Computed values

With HLE17, we obtain for Sr2AlNbO6 (P4/mmm) (-2% uniaxial strain along [001]) a calculated band-gap energy of 0.7 eV.

With DFT-HSE06, we obtain for Hf3CoO (Cmcm) a calculated band-gap energy of 0.0 eV.

Calculations on Sr2YScPd4Zn4 (C2/m) with HISS yield a calculated band-gap energy of 0.0 eV.

With DD-PBE0+SOC, we obtain for Te2SbAsCl2 (Cm) (using the Te2BiAsCl2 cell parameters) (remark: doubtful: the k-points may have missed a band edge, or a crossing of bands) a calculated band-gap energy of 0.9 eV.

With GW (G0W0@HSE06), we obtain for Ag4Cl2IBr (Fmm2) a calculated band-gap energy of 3.0 eV.

With BEEF-vdW, we obtain for SrVO3 (P21/m) a calculated band-gap energy of 0.2 eV.

Calculations on a 2D slab of InS with HSE06@PBE yield a calculated band-gap energy of 2.6 eV.

Calculations on Hf2Sn3S2Se8 (P3m1) (+3% biaxial strain in the (0001) plane) with r2SCAN+D3(BJ) yield a calculated band-gap energy of 0.8 eV.